First-principles data

At the r2SCAN meta-GGA level, a (100)-oriented orthorhombic BiAsS3 surface (Pnma, no. 62) shows a surface formation energy of 0.16 J/m^2.
At the r2SCAN meta-GGA level, tetragonal TlPt5Si (P4/mmm, no. 123) shows a total magnetic moment per atom of 0.00 μ_B/atom.
At the RPBE level, a (010)-oriented orthorhombic Al4NiNd surface (Cmcm, no. 63) shows a RPBE adsorption energy of H of -0.19 eV.
At the DFT (PBEsol) level, orthorhombic Sn2Ta (Fddd, no. 70) shows an E_f of -0.08 eV/atom.
At the r2SCAN+rVV10 level, monoclinic Ga3CuHf2 (Cm, no. 8) (remark: 28% if the elements aren't told apart) shows a percentage area of the main crystallographic form in the equilibrium habit of 16.2 %.
According to HSEsol, spinel In2ZnO4 has a calculated min. direct gap of 3.01 eV, a density of 6.89 g cm⁻³ and a formation energy with respect to competing phases of 32 meV atom⁻¹.
At the r2SCAN meta-GGA level, a (20-1)-oriented monoclinic CoHf2Ge2 surface (C2/m, no. 12) (spin-restricted) shows an electron work function of 3.48 eV.
According to r2SCAN meta-GGA, the point defect Be_i in orthorhombic ordered Ta0.4Nb0.6 (Fmmm, no. 69) has an E_bind (single Be interstitial) of -1.93 eV, a ΔV on adding one Be atom of 14.2 Å3 and a net cell magnetic moment change ΔM for one added Be atom of 0.00 μ_B.
At the DFT (PBEsol) level, TbTiSi (P4/nmm) shows a density of 6.49 g cm⁻³, a formation energy with respect to competing phases of 16 meV atom⁻¹ and a DOS at the Fermi level of 1.18 per eV per atom.
According to r2SCAN+U+rVV10, AgFe2Cl6 (C2) has a density of 3.18 g cm⁻³ and a formation energy with respect to competing phases of 70 meV atom⁻¹.
According to r2SCAN meta-GGA, interstitial C in Gd3Y5O12 (P1) has a net cell magnetic moment change ΔM for one added C atom of 0.00 μ_B.
At the r2SCAN meta-GGA level, a (0001)-oriented rhombohedral NpHo6O12 surface (R-3, no. 148) shows a surface formation energy of 0.94 J/m^2.
According to HSE06 hybrid DFT, monoclinic Zr3Te2S4 (C2/m, no. 12) has a calculated min. direct gap of 0.75 eV, a calculated energy gap including spin-orbit interaction of 0.41 eV, a density of 4.21 g cm⁻³ and a formation energy with respect to competing phases of 6 meV atom⁻¹.
According to HSE06 hybrid DFT, SrGe(BO3)2 (R-3) has a calculated min. direct gap of 6.84 eV and a calculated energy gap including spin-orbit interaction of 6.50 eV.
According to r2SCAN meta-GGA, orthorhombic SnCdCu2S4 (Pmn21, no. 31) has a cell volume per atom of 21.2 Å^3/atom.
At the r2SCAN+rVV10 level, a (110)-oriented tetragonal InCd2CuS4 surface (I-42m, no. 121) shows a surface formation energy of 0.62 J/m^2.
At the r2SCAN meta-GGA level, a (20-21)-oriented hexagonal SnAl4C4 surface (P63mc, no. 186) (remark: may be polar) shows a surface formation energy of 1.83 J/m^2.
According to r2SCAN+U+rVV10, a (102)-oriented distorted infinite-layer FeCaO2 surface has a surface formation energy of 1.25 J/m^2.
At the r2SCAN meta-GGA level, monoclinic PbAu3Pd6 (P21/m, no. 11) shows a total magnetic moment per atom of 0.00 μ_B/atom.
At the r2SCAN meta-GGA level, monoclinic ordered Zr0.75Ti0.25SnO3 (Pm, no. 6) shows a bulk modulus B0 of 114 GPa.
According to r2SCAN+rVV10, tetragonal Cr2PrSi2C (P4/mmm, no. 123) (remark: 4f moments left out) has a total magnetic moment per atom of 0.00 μ_B/atom.
At the HSE06 with spin-orbit coupling where it matters, at 300 K level, orthorhombic Sr2Si5N8 (Pmn21, no. 31) shows a m*_DOS,e (HSE06) of 0.84 m0.
At the r2SCAN meta-GGA level, Zr2MoN2 (P4/nmm) shows a density of 7.88 g cm⁻³, a cohesive energy per atom of 6.88 eV/atom and a DOS at the Fermi level of 0.216 per eV per atom.
At the r2SCAN+rVV10 level, hexagonal close-packed Lu (spin-restricted) shows a calculated E_gap of 0.00 eV. Experiment gives Lu (P63/mmc) a band gap of 0 eV (a metal, no gap).
At the HSE06 hybrid DFT level, Sr2LaGaO5 (Pna21) shows a calculated E_gap of 5.34 eV.
At the r2SCAN+rVV10 level, monoclinic Sc4SiTe3 (P2/c, no. 13) shows an elastic shear modulus of 42 GPa and a Young's modulus (Y) of 106 GPa.
According to HSEsol, MgSnSb2 (I-42d) has a cell volume per atom of 33.7 Å^3/atom.
According to BEEF-vdW, on RPBE's structures, a (10-12)-oriented hexagonal BeTaB surface (P63/mmc, no. 194) (slab: large) has an adsorption energy ΔE_O calculated with the BEEF-vdW functional of -2.71 eV.
According to r2SCAN meta-GGA, TaMoN2 (Pmmn) has a density of 12.25 g cm⁻³, a formation energy with respect to competing phases of 211 meV atom⁻¹, a cohesive energy per atom of 6.53 eV/atom and a DOS at the Fermi level of 0.60 per eV per atom.
According to r2SCAN+rVV10, a (001)-oriented marcasite-type OsP2 surface has a surface formation energy of 2.37 J/m^2.
According to r2SCAN+rVV10, a (100)-oriented orthorhombic CrPrO3 surface (Pnma, no. 62) (remark: 4f levels left out) has an electron affinity at the semilocal level of 2.75 eV and a semilocal ionization energy of 5.22 eV.
At the r2SCAN meta-GGA level, tetragonal CuPd4 (I4/mmm, no. 139) shows a cell volume per atom of 14.3 Å^3/atom.